First-principles data

compound & symmetry & system & functional & bulk modulus [GPa] \\
\hline
Pt5InGe & P4/mmm & - & MACE-MPA-0 (machine-learned potential) & 191 \\
CsAuHgSe2 & Cmme & - & MACE-MPA-0 (machine-learned potential) & 14 \\
TiTa2Mo4 & C2/m & - & EAM (force field) & 215 \\
RuNi2Pt2Pd & I4mm & - & PET-OMat-S (machine-learned potential) & 219 \\
Ta3W2CN4 & P3m1 & - & PET-OMat-S (machine-learned potential) & 345 \\
C6H11NSe5 & P1 & - & r2SCAN+D3(BJ) & 12 \\
RuCu3Al6 & P3m1 & - & DFT-PBEsol & 124 \\
BaNiPb2 & Cmcm & - & DFT (r2SCAN) & 50 \\
LiTlO & Pmmn & - & hybrid DFT (HSE06) & 21 \\
ZrCdAl2 & P4/mmm & on the lattice of ZrGaAl2 & DFT-PBEsol & 143 \\
Al8P4As3Sb & P3m1 & - & GFN1-xTB (tight binding) & 69 \\
CdScPS & R3m & on the lattice of CdInPS & DFT-PBEsol & 62 \\
Mg2Sc2Mn & I4/mmm & - & PET-OMat-S (machine-learned potential) & 48 \\
TaRh2Al5 & I4/mmm & - & DFT (r2SCAN) & 163 \\
Ba4Ga3Ge & Pmm2 & - & MACE-MPA-0 (machine-learned potential) & 24 \\
KLuTe2 & P6_3/mmc & - & CAM-B3LYP+SOC & 30 \\
GeGaBiSe & P3m1 & - & BEEF-vdW & 22 \\
Mg3Hg2Se5 & I-4m2 & - & PET-MAD-S 1.6 (machine-learned potential) & 47 \\
YCuGeS3 & P21/m & - & DFT-PBEsol & 47 \\
RhSBr & P3m1 & - & r2SCAN+rVV10 & 41 \\
ZnLi7 & Fm-3m & - & SevenNet-0 (machine-learned potential) & 21 \\
Ti2CoZn & P4/mmm & - & DFT-PBEsol & 155 \\
La4LuZr3Bi2Sb2 & C2 & - & PET-OMat-S (machine-learned potential) & 64 \\
FrKNaBi & P-3m1 & - & hybrid DFT (HSE06) & 9 \\